| Formula | Symmetry | System | Functional | Shortest Na–Ga separation, defect charge +1 [angstrom] |
|---|---|---|---|---|
| cubic GaAl₃P₄ | #215 | sodium at an interstitial site (Naᵢ), chemically ordered alloy | HSE06 | 2.56 |